Calculated properties

Compound, Symmetry, Functional, Remark, Result
LaRbGe2O6, P4/mmm, MACE-MPA-0 (machine-learned potential), -, enthalpy of formation -2.20 eV/atom
YLa3O6, R-3, DFT-PBE, -, enthalpy of formation -3.50 eV/atom
Mg3NH3, Pm-3m, DFT-PBEsol, without LO-TO splitting, top zone-centre optical mode 1035 cm⁻¹
GaInPAs, R3m, DFT-PBE, -, lowest zone-center optical phonon frequency (negative if imaginary) 56.10 cm⁻¹
zinc-blende SiGe, F-43m, SevenNet-l3i5 (machine-learned potential), -, atomic volume 21.9 Å³/atom
WHf4Si5, R-3m, MACE-MPA-0 (machine-learned potential), -, Hill shear modulus 45.77 GPa; Young's modulus (Voigt–Reuss–Hill average) 121.6 GPa; single-crystal elastic constant C11 170.0 GPa; single-crystal elastic constant C12 71.45 GPa; single-crystal elastic constant C13 106.8 GPa; single-crystal elastic constant C33 154.8 GPa
RhPt3, Cmmm, DFT-PBEsol, -, atomic volume 14.6 Å³/atom
InBSBr4, F-43m, PET-MAD-S 1.6 (machine-learned potential), -, atomic volume 31.2 Å³/atom